Computed values

Compound & Space group & System & Theory & Result & experimental value \\
\hline
fergusonite lutetium tantalate & C2/c & - & PBEsol & density 9.93 g/cm³ & LuTaO4 (phase not stated): density 9.75 g/cm³ \\
Sc2HfCo2 & I4/mmm & - & PBE & density 7.23 g/cm³; decomposition energy (negative if stable) 33 meV per atom; cohesion energy 5.24 eV per atom; total DOS at the Fermi energy 0.59 per eV per atom & - \\
Re5Os3Pd4 & P3m1 & - & r²SCAN & density 18.37 g/cm³; decomposition energy (negative if stable) 35 meV per atom; cohesion energy 6.56 eV per atom; total DOS at the Fermi energy 0.90 per eV per atom & - \\
Ag3AuTe2 & Pc & - & r2SCAN+rVV10 & density 8.87 g/cm³; decomposition energy (negative if stable) 22 meV per atom; cohesion energy 3.11 eV per atom & Ag3AuTe2 (petzite, I4132): density 9.1 g/cm³ \\
Pb2PtI6 & P21/c & - & r²SCAN & density 6.70 g/cm³; decomposition energy (negative if stable) 54 meV per atom; cohesion energy 2.62 eV per atom & - \\
LiInSe2 & Pmc21 & no spin & r²SCAN & density 4.41 g/cm³; cohesion energy 3.31 eV per atom & LiInSe2 (orthorhombic, Pna21): density 4.47 g/cm³ \\
YCo4Ni & P6/mmm & - & PBE & density 7.71 g/cm³; decomposition energy (negative if stable) 39 meV per atom; cohesion energy 4.98 eV per atom; total DOS at the Fermi energy 1.39 per eV per atom & - \\
SiO2N & Imma & - & r²SCAN & density 2.16 g/cm³; decomposition energy (negative if stable) 16 meV per atom; cohesion energy 6.04 eV per atom & - \\
K4HgAs2 & R-3m & - & PBE & density 3.06 g/cm³; decomposition energy (negative if stable) -76 meV per atom; cohesion energy 1.82 eV per atom & - \\
SrNi2P2 & I4/mmm & - & r²SCAN & density 5.27 g/cm³; decomposition energy (negative if stable) -1 meV per atom; cohesion energy 4.45 eV per atom; total DOS at the Fermi energy 0.59 per eV per atom & - \\
barium hexafluorogermanate (BaGeF6) & R-3m & - & r²SCAN & density 4.86 g/cm³; cohesion energy 4.77 eV per atom & density 4.56 g/cm³ \\
LuPt2 & Fd-3m & - & PBE & density 16.89 g/cm³; decomposition energy (negative if stable) 53 meV per atom; cohesion energy 6.14 eV per atom; total DOS at the Fermi energy 0.70 per eV per atom & - \\
1T-platinum diselenide & - & - & PBEsol & density 9.83 g/cm³; total DOS at the Fermi energy 0.27 per eV per atom & density 9.53 g/cm³ \\
AsTeO4F & P4/n & - & r2SCAN+D4 & density 4.70 g/cm³; decomposition energy (negative if stable) -15 meV per atom & - \\
diiron arsenide (Fe2As) & P4/nmm & - & r²SCAN & density 7.39 g/cm³; decomposition energy (negative if stable) 42 meV per atom; cohesion energy 4.10 eV per atom; total DOS at the Fermi energy 0.43 per eV per atom & - \\
CsK2CuO2 & I4/mmm & - & r²SCAN & density 3.79 g/cm³; decomposition energy (negative if stable) -1 meV per atom; cohesion energy 3.17 eV per atom & - \\